MnWF6 (R-3) / r²SCAN + spin-orbit coupling / magnetocrystalline anisotropy constant -41.7 MJ/m³ / magnetic anisotropy energy (MAE) -15 meV per magnetic atom
Ag2FeF5 (Immm) / r²SCAN + spin-orbit coupling / magnetocrystalline anisotropy constant 0.075 MJ/m³ / magnetic anisotropy energy (MAE) 0.051 meV per magnetic atom
Fe6NiP4 (P-6m2) / r²SCAN + spin-orbit coupling / magnetocrystalline anisotropy constant 0.21 MJ/m³ / magnetic anisotropy energy (MAE) 0.027 meV per magnetic atom
MgCrRh4In2 (P4/mmm) / r²SCAN + spin-orbit coupling / magnetocrystalline anisotropy constant 0.65 MJ/m³ / magnetic anisotropy energy (MAE) 0.50 meV per magnetic atom